DFT results

- Rb2NaCo(CN)6 in P21/c: r2SCAN + spin-orbit coupling r2SCAN gap with the coupling 4.82 eV